Simulation summary

Within HSE06, a neutral interstitial oxygen atom in Ti3RuPd4 [P4/mmm] (32-atom cell) is found to have an electronic density of states near the Fermi level (within about 0.4 eV) of 0.348 states/eV per atom.